Computed values

triclinic Fe4Ni5Rh2 in #2 | r²SCAN | smallest iron–iron separation d_min: 2.49 Å | distance between the nearest iron and nickel atoms: 2.49 Å | distance between the nearest nickel and rhodium atoms: 2.54 Å
Ca2AgZn4Al3 in P-4m2 | r²SCAN | unscreened Drude plasma frequency ħω_p: 6.09 eV | smallest principal value of unscreened ħω_p: 5.78 eV | lowest plasmon energy: 12.28 eV | plasmonic FOM (−Re ε/Im ε) at 633 nm: 0.87 | opaque-surface solar absorptance α_sol: 30 % | luminous transmittance T_lum for a 10 nm thin film: 36 %